Calculated properties

amorphous SiO$_{2}$ surface bearing 4.1 OH groups per nm², reaction O-H* + HfCl4 → O-HfCl3* + HCl at a full inhibitor layer of HCOOH (bound by HCOOH + OH* → CHO2* + H2O; 4.1 per nm²), less one molecule per cell,, 1.45 nm² supercell, gas pressure 10 Pa | transition-state theory on optB88-vdW//r²SCAN+rVV10 (remark: not checked against measurements; one patch of a glass that a learned potential made; the slab has a lower form; with estimated vibrations) | Arrhenius activation energy of the surface reaction starting from the adsorbed state at 250 °C 0.54 eV | log10 of the forward rate constant from the adsorbed state (s⁻¹) at 250 °C 7.9 | lg(k$_{rev}$/s⁻¹), T = 250 °C 10.2 | Arrhenius activation energy for desorption of the gaseous product at 250 °C 0.34 eV | log10(k$_{des}$/s⁻¹) of the gaseous product at 250 °C 12.4 | log10 of the reaction probability at 250 °C -0.2